First-principles data

crystal  symmetry  case  functional  remark  result
zincblende SiGe  F-43m, no. 216  Br in an interstitial position, ordered alloy, at the energy minimum of the migration path  DFT (PBEsol)  a rival form or path lies close; not checked against measurements  relaxation volume (charge -1, Fermi level at the valence band top) 21.3 Å³; relaxation volume (charge -1, Fermi level at the conduction band bottom) 24.4 Å³
low-density a-InGaZnO4 (ρ = 4.75 g/cm³)  -  O atom (bonded to 2 Ga and 1 Zn at 1.82 to 1.94 Å) (the higher in coupling of 2 such), quenched sample no. 6, free of defects  r2SCAN with semicore states  such values missed their lab check; a learned potential made the glass  quadrupole coupling C_Q of ¹⁷O 6.02 MHz
3C-silicon carbide  F-43m, no. 216  C-site Cd  r2SCAN with HSE06 band edges  a lower state may be missing; an unsure finite-size correction; such peaks were too low in GaN  emission peak if radiative (hole capture at charge +2) 0.94 eV
single Zr atom on freestanding pristine monolayer SnS2 in the 1T phase  -  -  RPBE on r2SCAN+rVV10 geometries  not checked against measurements; assumes that the spin changes freely  barrier to pass through the sheet from its deepest site 3.66 eV
alpha-quartz SiO2  P3221  B on Si's site next to S on O's site, charge 0, C1 symmetry, local vibrational mode: the 4th highest of 4, in a phonon gap  r2SCAN meta-GGA  may lie within the host's longitudinal optical band  share of the mode's kinetic energy (on a nearby Si, the 3rd highest in share of 3 such) 0.04; angle of the motion from the c axis (for the defect's B) 48 degrees
amorphous indium gallium zinc oxide with an atomic ratio of In:Ga:Zn = 3:1:2  -  O atom (bonded to 2 Ga and 1 Zn at 1.83 to 1.94 Å) (the lower in coupling of 2 such), quenched sample no. 4, free of defects  r2SCAN with semicore states  such values missed their lab check; a learned potential made the glass  quadrupole coupling C_Q of ¹⁷O 4.91 MHz
atomic Cl adsorbed on Si/Ti-terminated C54-TiSi2(131) (axes a < b < c)  -  -  rev-vdW-DF2  -  shortest bond from adsorbate Cl to surface Ti 2.23 Å
m-zirconia  -  Zr-site Pd, charge 0, atom: O with 3 Zr at 2.07 to 2.13 Å, 2.9 Å from the defect  r2SCAN ΔSCF  such values missed their lab check  core-level O 1s binding-energy shift (relative to the same site in the perfect crystal) -0.65 eV; core-level O 1s binding-energy shift (relative to the mean over O's sites in the perfect crystal) -0.43 eV; initial-state part of the O 1s shift (relative to the same site in the perfect crystal) -0.64 eV; final-state (screening) part of the O 1s shift (relative to the same site in the perfect crystal) -0.01 eV